Ge(110) surface with H termination, reaction CH3(g) + H* → CH4(g) (abstraction by a radical) at a surface Ge atom, 1.36 nm² surface cell; rev-vdW-DF2//r2SCAN+rVV10 (remark: r2SCAN+rVV10 missed its lab check on barriers; no saddle was found); overall barrier (largest rise from any state to a later one, desorption included) 0.09 eV
hydroxylated monoclinic HfO2(-111), with 2.3 terminal OH and 2.3 bridging OH per nm², reaction O-H* + Mn(iPr-amd)2 → O-Mn(iPr-amd)* + HiPr-amd (first ligand exchange; iPr-amd = N,N'-diisopropylacetamidinato), 1.31 nm² cell; rev-vdW-DF2//r2SCAN+rVV10 (remark: r2SCAN+rVV10 missed its lab check on barriers; a barrierless path may exist); overall barrier (largest rise from any state to a later one, desorption included) 0.78 eV
H out-diffusion at the Si/Ti-terminated (131) face of C54-type TiSi₂, axes a < b < c, the most weakly bound atom of an adsorbed layer of 9.5 H atoms/nm² (7 per cell), with the others left on the surface, from its most stable site 2.15 to 4.3 Å deep to that up to 2.15 Å deep; r2SCAN+rVV10 on rescaled rev-vdW-DF2 geometries (remark: not checked against measurements); overall barrier (without zero-point energy) 0.51 eV
outward hopping of O at the Al termination of NiAl(100), 1.5 O/nm², most stable site at 2.15–4.3 Å depth → most stable site at depth ≤ 2.15 Å; r2SCAN+rVV10 on rescaled rev-vdW-DF2 geometries (remark: not checked against measurements); overall barrier (without zero-point energy) 0.08 eV
outward diffusion of C at the Al-terminated γ-TiAl(110) surface, indices of the four-atom cell, 1.5 C atoms/nm², from its most stable site 2.15 to 5 Å deep to that up to 2.15 Å deep; r2SCAN+rVV10 on rescaled rev-vdW-DF2 geometries (remark: not checked against measurements; the slab may have a lower magnetic state; a whole plane shifted sideways, so it may depend on the slab's size); overall barrier (without zero-point energy) 2.49 eV
α-AlF₃(011̄2) (CN = 5 site), ligand transfer F* + AlCl(CH3)2 → CH3* + AlFCl(CH3), which hands CH3 to a top Al atom (originally bonded to 5 F), 1.92 nm² surface cell; rev-vdW-DF2//r2SCAN+rVV10 (remark: r2SCAN+rVV10 missed its lab check on barriers; a higher saddle may lie on the way; a lower path may exist; a more strongly bound state lies off this path; the saddle may be that of another motion); overall barrier (largest rise from any state to a later one, desorption included) 2.69 eV
migration of atomic nitrogen into the Ru(101̄5) stepped surface, N coverage 9.9 nm⁻² (10 per cell), least strongly bound atom, lowest-energy subsurface site at depth ≤ 2.15 Å → lowest-energy site at depth 2.15–4.3 Å, others stay on the surface; rev-vdW-DF2 (remark: not checked against measurements); overall barrier (without zero-point energy) 2.04 eV; zero-point correction to the barrier -0.03 eV; rate prefactor (300 °C) 8.4e+12 s⁻¹
InF₃ (011̄2), ligand transfer F* + Al(C2H5)3 → C2H5* + AlF(C2H5)2, which hands C2H5 to a top In atom (originally bonded to 6 F), 1.17 nm² surface cell; r2SCAN+rVV10 (remark: this method missed its lab check on barriers; a lower path may exist; a more strongly bound state lies off this path; the saddle may be that of another motion); overall barrier (largest rise from any state to a later one, desorption included) 1.76 eV
hydroxyl-terminated β-Ga₂O₃(010), 5.8 terminal OH and 5.8 bridging OH per nm², reaction O-H* + HfCl4 → O-HfCl3* + HCl (first ligand exchange), 1.37 nm² surface cell; ωB97M-V//r2SCAN+rVV10 (remark: r2SCAN+rVV10 missed its lab check on barriers; a higher saddle may lie on the way; the path ends above the lowest product, and the step's own rise may be far lower); overall barrier (largest rise from any state to a later one, desorption included) 1.77 eV
LiF (100), ligand transfer F* + Hhfac → hfac* + HF, which hands hfac to a top Li atom (originally bonded to 5 F), 1.18 nm² surface cell; rev-vdW-DF2//r2SCAN+rVV10 (remark: r2SCAN+rVV10 missed its lab check on barriers; a higher saddle may lie on the way; a lower path may exist; no saddle was found; the barrier may be largely the molecule's release from another site; the product has a lower form); overall barrier (largest rise from any state to a later one, desorption included) 1.69 eV
α-cristobalite SiO2(101) with 4.9 single silanols per nm², reaction O-SiMe3* + Zr(NMe2)4 → O-Zr(NMe2)3* + SiMe3(NMe2) (inhibitor's displacement; following O-H* + SiMe3(NMe2) → O-SiMe3* + HNMe2; the grafted Si is bonded to one O of the surface), 1.63 nm² cell; rev-vdW-DF2//r2SCAN+rVV10 (remark: not checked against measurements; a barrierless path may exist; includes a rearrangement after desorption; the saddle may be that of another motion); overall barrier (largest rise from any state to a later one, desorption included) 1.95 eV
outward migration of oxygen at the Al/Ru-terminated (110) surface of RuAl, least tightly bound of 4 adsorbed O per cell (5.3 per nm²), returning to its most stable surface site from its most stable site up to 2.15 Å below, with the others kept on the surface; rev-vdW-DF2 (remark: not checked against measurements); overall barrier (without zero-point energy) 0.04 eV; zero-point correction to the barrier -0.01 eV; rate prefactor (300 °C) 4.9e+12 s⁻¹